Simulation summary

compound; space group; case; functional; remark; result
IrAsTe; Pca21; -2.25% axial strain in the [010] direction; DFT (PBEsol); -; calculated smallest direct gap 1.119 eV
NiAu8; I4/mmm; -2% uniaxial strain along [100]; DFT (PBEsol); -; volume per atom 16.3 Å^3/atom
Sc5SnS4; I4/m; -; DFT (PBEsol); -; DOS near EF (about ±0.2 eV) 0.443 states/eV per atom
Cu2ZnSnS2Se2; Fmm2; -; hybrid DFT (HSE06); -; volume per atom 21.8 Å^3/atom
ZrTiSi; I4/mmm; -; PET-OMat-S (machine-learned potential); -; volume per atom 17.6 Å^3/atom
Y2ZnSnO6; C2/m; -; hybrid DFT (HSE06); -; ΔHf -2.63 eV per atom
CoNi2InSb; P3m1; on the lattice of PdNi2InSb; DFT (r2SCAN); -; "average distance from each atom to its closest neighbor 2.521 Å; average distance from the Co site to its 11 nearest neighbors 2.724 Å"
AuInSn; C2/m; -; hybrid DFT (HSE06); -; DOS near EF (about ±0.2 eV) 0.406 states/eV per atom
TaNi7; P-6m2; -; SCAN; doubtful: it includes the strain energy of another functional's geometry; ΔHf -0.08 eV per atom
SrCaMgAl7; P-4m2; -; DFT (PBEsol); -; volume per atom 21.9 Å^3/atom
La3AuN3; P4/mmm; +1.5% axial strain in the [100] direction; HSE03+SOC; -; volume per atom 18.4 Å^3/atom
Sc3CoRh2Pt6; C2/m; under biaxial strain of -3.6% in the (001) plane; DFT (PBEsol); -; net magnetization 0.11 μB/atom
Au8Ba2Bi3Sb; Pm; -; DFT (PBEsol); -; "density 12.63 g/cm³; average distance from each atom to its closest neighbor 2.919 Å; unit-cell parameter a 8.392 Å; b-axis lattice constant 4.854 Å; length of lattice vector c 9.253 Å; conventional unit cell angle β 115.0 degrees"
CrNbF6; P4/mmm; ferromagnetic order; DFT (LDA); doubtful: it includes the strain energy of another functional's geometry; ΔHf -2.76 eV per atom
In8Al2P8BiSb; Pm; -; hybrid DFT (HSE06); -; calculated band gap Eg 0.57 eV
CuGeSiP3; Cc; -; SOGGA11; doubtful: it includes the strain energy of another functional's geometry; total energy with respect to the Cm configuration with 71% unlike-atom pairs -4.326 meV atom⁻¹
LaGa2; P6/mmm; -2% axial strain in the [1-100] direction; HISS; -; wavenumber of the lowest-lying optical phonon at the Brillouin zone centre (negative if imaginary) 73.88 cm-1
TiVCr2N4; Pmm2; under 4.5 GPa; PET-OMat-S (machine-learned potential); -; volume per atom 8.7 Å^3/atom
RuPt2CoGe2; P-6m2; -; DFT (PBEsol); -; DOS near EF (about ±0.2 eV) 0.831 states/eV per atom
C18H18Br2N2O2; P-1; under 2 GPa; mTASK; -; calculated band gap Eg 4.26 eV
SnAu; Pm-3m; -; DFT (r2SCAN); -; "DOS near EF (about ±0.2 eV) 0.411 states/eV per atom; average vF 12.93 10⁵ m/s; energy per atom referenced to the P63/mmc structure 213.2 meV atom⁻¹"
Hf3Co2Cu3; P-62m; -; DFT (r2SCAN); -; "unit-cell parameter a 6.652 Å; length of lattice vector c 3.159 Å; density 11.57 g/cm³; average distance from each atom to its closest neighbor 2.559 Å"
RuNi2Cu2; Imm2; -; MACE-MPA-0 (machine-learned potential); without LO-TO splitting; highest phonon wavenumber at q = 0 (without LO–TO splitting) 230 cm-1
CeRhIn; P-62m; (0001) biaxial strain, ε∥ = +1.5%, ε⊥ = 0; DFT (r2SCAN); -; "average distance from each atom to its closest neighbor 2.893 Å; minimum distance from Rh to its nearest neighbors 2.762 Å; d_max from Rh to its first coordination shell 3.044 Å"
Cd2GaBiO6; R3; -; MACE-MPA-0 (machine-learned potential); -; "Voigt–Reuss–Hill shear modulus 49.98 GPa; E_VRH 133.6 GPa; C11 243.6 GPa; C12 129.5 GPa; C13 91.51 GPa; C33 161.6 GPa"
C8H8Br4; P21/c; under 2 GPa; DD-PBE0; -; calculated band gap Eg 5.46 eV
La2Ni4InSi3; P-4m2; -4.5% axial strain in the [100] direction; DFT (r2SCAN); -; "DOS near EF (about ±0.2 eV) 0.661 states/eV per atom; strain energy 13.49 meV atom⁻¹; axial stress under uniaxial loading (tensile positive) -5.537 GPa"
IrCoCu2Al6; P3m1; -; DFT (PBEsol); -; ΔHf -0.49 eV per atom
SrFeCr2O8; P-3m1; +2% strain along [11-20], no Poisson relaxation; HSE12s; -; net magnetization 0.33 μB/atom
ordered Hf1.5Zr0.5CS; P-3m1; -; PET-OMat-S (machine-learned potential); -; "Voigt–Reuss–Hill shear modulus 120.7 GPa; E_VRH 290.1 GPa; highest zone-center phonon frequency of the computed cell 595.4 cm-1; energy relative to the P3m1 ordering -0.032 meV atom⁻¹; ν (Hill average) 0.202; aggregate compressional wave velocity VP 5.735 km s⁻¹"
As2SSe2; R-3m; +1.2% axial strain in the [11-20] direction; HSE06+D3; -; CBM effective mass 0.15 m0
ordered Sc0.25Al0.75N; R3m; lattice parameters set to GaAl3N4 values; DFT (PBEsol); -; calculated smallest direct gap 3.177 eV